PBEsol gives B4Ir4Sr (P42/n, No. 86) a density of B p states at the Fermi level of 0.0878 per eV per atom of any kind.